Simulation summary

reaction Ir(acac)(CO)2* + O* → Ir(CH3C(O)CC(CH3)O)(CO)2* + OH* on Ir(111) precovered with 7.4 O per nm², 1.61 nm² cell, acac: acetylacetonate by r2SCAN+rVV10//rev-vdW-DF2 (remark: the same calculation in rev-vdW-DF2 missed its lab check on clean surfaces' barriers; the clean surface's cell may differ in width) → coverage-induced shift of the transition-state energy from its clean-surface value, both relative to the gas phase 2.26 eV
HCOOH(a) → HCO(a) + OH(a) on oxygen-precovered molybdenum (110) at 10.7 O nm⁻², cell cross-section 1.12 nm^2 by harmonic transition-state theory on RPBE//rev-vdW-DF2 (remark: the layer has a lower arrangement that the search missed; the barrier may be far too high, as the path may not begin at the reactant's lowest pose; counts from the reactant's rearranged layer; the top may be too high, as its layer is in a higher form than the reactant's; any barrier to entering the layer is left out) → log10 of the unblocked reaction probability per gas-surface encounter at 300 °C (no blocking by the layer) -14.0
platinum (Pt) (Fm-3m), free-standing [111] nanowire (d = 0.73 nm), periodic cell containing 19 atoms by r2SCAN on rescaled PBEsol geometries (remark: not checked against measurements) → energy per atom relative to the bulk crystal at 0 K 1.100 eV atom⁻¹, excess energy per unit nominal surface area at 0 K 2.12 J/m²
(Mg, Ge)-codoped w-AlN with Mg on 25% and Ge on 25% of cation sites, zero stress, one Al24Mg12Ge12N48 special quasirandom structure (SQS) by r2SCAN+rVV10 → average Bader charge of Al 2.50 e, average Bader charge of Mg 1.70 e, average Bader charge of Ge 2.05 e, average Bader charge of N -2.19 e
abstraction saddle point of the gas-phase reaction HfF4 + CH3 → HfF3 + CH3F, doublet PES by ωB97X-D3(BJ) → r_Hf–F (breaking bond) 2.08 angstrom, Mayer bond order for the Hf-F bond being cleaved 0.51, C-F distance (forming bond) 1.72 angstrom, Mayer bond index for the forming C-F bond 0.37
polar orthorhombic ZrO2 (space group 29) with cation-site B at 12.5% and compensating O vacancies on 3.12% of the O sublattice, unstressed, one Zr28B4O62 special quasi-random structure, single-domain, long axis labelled 1, positive 3 along the polarization relative to the fluorite parent phase by GGA-PBEsol (remark: not checked against measurements; the polar phase is strongly distorted) → C44 55 GPa, C55 56 GPa, C66 62 GPa
PtCl2(CO)2(g) + 3 SiH2Cl2(g) → PtSi(s) + 2 SiCl4(g) + 2 CO(g) + 3 H2(g) by r2SCAN+rVV10//rev-vdW-DF2 (remark: this method missed its lab check, putting depositions too far uphill) → reaction energy without zero-point or thermal corrections -2.03 eV, Gibbs reaction energy at 200 °C, all gases at 1 bar each -3.64 eV, Gibbs reaction energy at 300 °C, all gases at 1 bar each -3.93 eV, Gibbs reaction energy at 400 °C, all gases at 1 bar each -4.22 eV
substrate-free HfO2 film with a thickness of 6 cation layers, cut parallel to the (001) plane of the polar Pca21 crystal, P ∥ c, 4 H2O(ads) per face and 1 H⁺ transferred (+ face → − face) per 26 Å² cell by one-shot HSE06 on r2SCAN+rVV10 orbitals and geometries (remark: not checked against measurements; rough, as the bare film leaves this phase) → E_ads(H2O) per cell vs. the bare slab (negative = favourable) -6.879 eV